| Formula | Symmetry | System | Method | Result |
|---|---|---|---|---|
| ordered Zr$_{0.75}$Ti$_{0.25}$O$_{2}$ | I$\bar{4}$2m | - | optB88-vdW | hole mass (harmonic mean over directions) 1.651 m_e |
| Au$_{3}$Mg$_{4}$ | I4/mmm | (110) biaxial strain, ε = +1.2% | rMS-RPBEl | calculated band gap 0.00 eV |
| Cl$_{6}$CoSn | R$\bar{3}$ | - | vdW-DF-cx | calculated band gap 0.00 eV |
| Fe$_{2}$Pt | P$\bar{3}$m1 | under 20 GPa pressure | optB86b-vdW | net moment 1.94 μB/atom |
| H$_{8}$N$_{2}$S$_{2}$Sn$_{4}$ | C2/c | - | rVV10 | volume 16.4 Å³/atom |
| Mn$_{2}$O$_{3}$ | R$\bar{3}$ | (0001) biaxial strain, ε = -2% | r2SCAN | lowest optical phonon at the zone centre (negative if imaginary) -63.36 cm⁻¹ |
| ordered Pb$_{2}$SnS$_{1.5}$Se$_{1.5}$ | Cm | (100) biaxial strain, ε = -1.5% | r²SCANh+SOC | calculated smallest direct gap 0.441 eV |
| AgSe$_{4}$SiTl | I$\bar{4}$ | - | PBE0 | volume 26.6 Å³/atom |